Computed values

## wurtzite zinc oxide (P63mc), Na_{Zn}–Cu_{Zn} center, charge 0, spin 1, about Cs symmetry, nucleus: Na with 4 O at 2.17 to 2.25 Å, part of the defect, 3.17 Å from the atom with the most spin
HSE06 results
remark: the isotropic part lacks core polarization
A(²³Na) principal component of smallest magnitude: 0.64 MHz
²³Na HFC principal value Ai (middle in magnitude): -1.24 MHz
A(²³Na) principal component of largest magnitude: -1.78 MHz